Calculated properties

Ge12Si11 in Pm-3n; r2SCAN+rVV10; energy of formation: 0.09 eV/atom